DFT results

We ran r2SCAN on TiO2 [P42/mnm] (rutile-type structure, in shear on (110) along [001], other stresses relaxed) (remark: past the first instability in r2SCAN) and found that its shortest Ti-O distance (among the unstrained crystal's neighbours, at the highest stress) is 1.86 Å and its longest Ti-O distance (among the unstrained crystal's neighbours, at the highest stress) is 2.15 Å.